tetragonal CuZnSrGe2 [I-4m2] by PET-OMAD-S (machine-learned potential) => elastic constant C44 30.24 GPa, Poisson's ratio νH in the Hill approximation 0.283, longitudinal wave speed cL in a polycrystal 4.231 km s⁻¹, transverse acoustic velocity vT in polycrystalline form 2.326 km s⁻¹, elastic Debye temperature θD 290.8 K